First-principles data

monoclinic Bi$_{3}$SbS$_{3}$Te$_{3}$ (Pm, #6) was studied in rev-vdW-DF2, where its ΔH$_{f}$ equals -0.32 eV atom⁻¹.

trigonal V$_{3}$CoNi$_{2}$Si$_{3}$ (P3m1, #156) was studied in SevenNet-0 (machine-learned potential), where its ΔH$_{f}$ equals -0.20 eV atom⁻¹.